Computed values

1. Y2MnPt3Al4 [C222, orthorhombic], thallium replacing aluminum (site 2 of 3), 1 out of 12: r²SCAN substitutional energy 2.1 eV